Calculated properties

When an In atom (bonded to 6 O; 3.26 Å from the defect) at an O vacancy (charge +2; the missing O was bonded to 2 Ga and 1 Zn; nearest metals Zn at 2.3 Å, Ga at 2.5 Å, Ga at 2.7 Å, In at 3.3 Å and Ga at 3.8 Å) in a-InGaZnO4 (low density, 5.24 g/cc) is calculated with HSE06 on r2SCAN geometries (remark: such values missed their lab check, which had only other elements; a learned potential made the glass; includes a lasting rearrangement of the glass), the quadrupole coupling C_Q of ¹¹⁵In is -337 MHz.